Simulation summary

- CsRbZrF6 (space group P3m1): PBEsol calculated Eg^dir 7.049 eV